First-principles data

Crystal & Symmetry & Functional & Largest screened d-shell local moment in the paramagnetic phase [Bohr magnetons] & Maximum instantaneous local moment of a d shell [Bohr magnetons] & Quasiparticle mass enhancement 1/Z \\
\hline
Cr2Ga & I4/mmm & PBEsol+DMFT & 0.264 & 1.968 & 1.354 \\